Computed values

gaseous [CuMe]2 / PBE0-D3(BJ) / shortest centre–ligand Cu–C bond length 1.899 angstrom / maximum centre–ligand Cu–C bond distance 2.120 angstrom / intrinsic atomic orbital partial charge on the central copper 0.48 e / q(Cu) of the central atom from Bader analysis 0.34 e / separation of the two central atoms 2.328 angstrom
gaseous CuCp(thf)⁻, doublet, in loosely held pieces, anion of: (cyclopentadienyl)(tetrahydrofuran)copper / ωB97X-D3(BJ) (remark: the ion is at best metastable) / minimum internuclear distance r_min(Cu–C) 2.220 angstrom / distance between Cu and O 5.806 angstrom
gaseous CuCp(NMe3)⁺, doublet, cation of: (cyclopentadienyl)(trimethylamine)copper / ωB97X-D3(BJ) / distance from the Cu centre to the nearest ligand C atom 2.091 angstrom / longest Cu(center)–C(ligand) distance 2.902 angstrom / distance between Cu and N 1.962 angstrom / ∠(Cp_cent–Cu–N) 149 degrees
gaseous CuCp(N2)⁺, doublet, cation of: (cyclopentadienyl)(dinitrogen)copper / ωB97X-D3(BJ) (remark: a structure keeps a stray imaginary mode) / distance from the Cu centre to the nearest ligand C atom 2.245 angstrom / longest Cu(center)–C(ligand) distance 2.268 angstrom / copper–nitrogen distance (centre to ligand) 1.944 angstrom / ∠(Cp_cent–Cu–N) 178 degrees